H interstitial defect near the Al2O3–In0.5Ga0.5As(110) interface, 8.0 Å into the In0.5Ga0.5As from interface 2, the lower (110) face of In0.5Ga0.5As against Al2O3, bonded to 1 As at charge +1, bonded to 1 Ga at charge -1
functional: hybrid DFT (HSE06)
remark: one site in one model; shallow levels aren't counted
stable charge state for EF from EV to EC in In0.5Ga0.5As: 1 e